Simulation summary

In2 Mg4 N1 (space group I41/amd, no. 141) / v2-sregTM / density of states within about 0.4 eV of the Fermi level: 0.173 states/eV per atom
CrP4 (space group C2/c) / vdW-DF2 (remark: doubtful: it includes the strain energy of another functional's geometry) / formation energy: -0.06 eV per atom
N1 Ti3 Zn3 (space group Fd-3m, no. 227), Mn at the Zn position (Mn_Zn) (12-fold site), site fraction 1/12 / DFT-PBEsol / density of states within about 0.4 eV of the Fermi level: 0.700 states/eV per atom / spin polarisation near the Fermi level: -1.68 % / net spin moment of the cell: 1.681 μB / largest spin moment on one atom: 1.729 μB
Ag1 Au1 Sn1 (space group F-43m, no. 216) / mBEEF (remark: doubtful: it includes the strain energy of another functional's geometry) / formation energy: -0.17 eV per atom
ilmenite nickel(II) titanate (space group R-3, no. 148), Lu at the Ti position (Lu_Ti), site fraction 1/8 / r2SCAN+rVV10 (remark: not the ground state) / substitution energy: 1.41 eV
Cu2CdSiS4 (space group Pmn21), Ga substituting for Si, 1 in 4 / DFT (LDA) (remark: doubtful: it includes the strain energy of another functional's geometry) / substitution energy: 0.42 eV
ordered GaP0.875As0.125 (space group P1, no. 1) / DFT (r2SCAN) / lattice constant a: 3.873 Å / lattice constant b: 8.666 Å / lattice constant c: 10.24 Å
Cu1 Ni1 Zr4 (space group I422, no. 97) / MGGAC / density of states within about 0.2 eV of the Fermi level: 0.982 states/eV per atom